First-principles data

HSE06 with spin–orbit coupling gives the gallium arsenide–In0.125Al0.1875Ga0.6875As0.625P0.375 heterointerface (substrate: GaAs(001)) a ΔE_c (second layer relative to the first layer) of 0.241 eV, a ΔE_v (first layer relative to the second layer) of 0.237 eV, a theoretical energy gap of the first layer of 1.30 eV and a theoretical energy gap of the second layer of 1.78 eV. a dielectric-dependent hybrid with spin–orbit coupling predicts that the PbZrxTi1−xO3 (x = 0.5)–strontium stannate heterointerface (substrate: SrSnO3(001)) (remark: this method failed a lab check: barrier for electrons) has a ΔE_c (second layer relative to the first layer) of -0.397 eV. a dielectric-dependent hybrid with spin–orbit coupling gives SrHfO3/KTaO3 on Sr0.5Pb0.5Hf0.5Sn0.5O3(001) (remark: this method failed a lab check: barrier for electrons) a ΔE_c (second layer relative to the first layer) of -2.36 eV. a dielectric-dependent hybrid with spin–orbit coupling gives the LaAlxY1−xO3 (x = 0.75)–Sr0.5Pb0.5Sn0.75Ge0.25O3 heterointerface (substrate: SrTiO3(001)) (remark: this method failed a lab check: barrier for electrons) a ΔE_c (second layer relative to the first layer) of -2.92 eV. HSE06 with spin–orbit coupling gives the Al0.1875Ga0.8125As0.8125P0.1875–aluminum arsenide heterointerface (substrate: GaAs(001)) a ΔE_c (second layer relative to the first layer) of -0.129 eV, a ΔE_v (first layer relative to the second layer) of 0.417 eV, a theoretical energy gap of the first layer of 1.68 eV and a theoretical energy gap of the second layer of 1.97 eV. HSE06 with spin–orbit coupling predicts that the gallium arsenide–Al0.5Ga0.5As0.375P0.625 heterointerface (substrate: Al0.5Ga0.5P(001)) has a ΔE_c (second layer relative to the first layer) of -0.274 eV, a ΔE_v (first layer relative to the second layer) of 0.730 eV, a theoretical energy gap of the first layer of 1.48 eV and a theoretical energy gap of the second layer of 1.93 eV. HSE06 with spin–orbit coupling predicts that the InxGa1−xAs (x = 0.875)–In0.8125Al0.0625Ga0.125As0.875P0.125 heterointerface (substrate: GaSb(001)) has a ΔE_c (second layer relative to the first layer) of 0.138 eV, a ΔE_v (first layer relative to the second layer) of 0.0323 eV, a theoretical energy gap of the first layer of 0.218 eV and a theoretical energy gap of the second layer of 0.389 eV. HSE06 with spin–orbit coupling gives the MgS1−xSex (x = 0.0625)–Hg0.1875Zn0.5625Cd0.25S0.4375Se0.4375Te0.125 heterointerface (substrate: InP(001)) a ΔE_c (second layer relative to the first layer) of -1.36 eV, a ΔE_v (first layer relative to the second layer) of -1.34 eV, a theoretical energy gap of the first layer of 4.12 eV and a theoretical energy gap of the second layer of 1.41 eV.